First-principles data

- LaSc$_{2}$Cu [P4/mmm]: r2SCAN meta-GGA mean Bader basin volume V$_{Bader}$ of La 35.2 Å³, mean Bader basin volume V$_{Bader}$ of Sc 16.2 Å³, mean Bader basin volume V$_{Bader}$ of Cu 27.3 Å³
- TmMoO$_{4}$Br [P-1]: r2SCAN meta-GGA mean Bader basin volume V$_{Bader}$ of Tm 12.8 Å³, mean Bader basin volume V$_{Bader}$ of Mo 10.6 Å³, mean Bader basin volume V$_{Bader}$ of O 15.5 Å³, mean Bader basin volume V$_{Bader}$ of Br 34.6 Å³
- BaCuAs [I41md]: r²SCAN+rVV10 mean Bader basin volume V$_{Bader}$ of Ba 26.1 Å³, mean Bader basin volume V$_{Bader}$ of Cu 18.4 Å³, mean Bader basin volume V$_{Bader}$ of As 28.9 Å³
- W$_{3}$Co$_{3}$N [Fd-3m]: r2SCAN meta-GGA mean Bader basin volume V$_{Bader}$ of W 14.2 Å³, mean Bader basin volume V$_{Bader}$ of Co 10.7 Å³, mean Bader basin volume V$_{Bader}$ of N 8.6 Å³